First-principles data

TiWO5 (I4mm), on the lattice of HfWO5 | GGA-PBE | calculated E_gap 0.61 eV